First-principles data

With LAK on r2SCAN geometries, we obtain for a Ga atom (bonded to 4 O; 3.87 Å from the defect) (the lower in coupling of 2 such) at interstitial H (charge -1; as H on metal; nearest metals Zn at 1.8 Å, In at 1.9 Å, Zn at 2.5 Å, In at 3.4 Å and Zn at 3.5 Å) in non-crystalline InGaZnO4 formed by cooling at 3 kelvin per picosecond (remark: such values missed their lab check; a learned potential made the glass; usually not the lowest form at this charge; includes a lasting rearrangement of the glass; the sign means little, as η is near 1) a C_Q(⁷¹Ga) of -17.2 MHz.
Calculations on a Ga atom (bonded to 4 O; 3.41 Å from the defect) at interstitial H (charge +1; as a hydroxyl; nearest metals Ga at 2.4 Å, Ga at 2.6 Å, Ga at 2.6 Å, Ga at 3.1 Å and Ga at 3.4 Å) in amorphous Ga2O3 (a-Ga2O3) with HSE06 on r2SCAN geometries (remark: such values missed their lab check; a learned potential made the glass; includes a lasting rearrangement of the glass) yield a C_Q(⁷¹Ga) of 24.9 MHz.
With HSE06 on r2SCAN geometries, we obtain for a Ga atom (bonded to 5 O; 3.91 Å from the defect) at an O vacancy holding two H (charge 0; as two H on metals; the missing O was bonded to 2 Ga and 1 Zn; nearest metals Ga at 1.7 Å, Zn at 2.0 Å, Ga at 2.0 Å, Ga at 3.1 Å and In at 3.4 Å) in amorphous In-Ga-Zn-O (In:Ga:Zn = 1:3:2) (remark: such values missed their lab check; a learned potential made the glass) a C_Q(⁷¹Ga) of 9.3 MHz.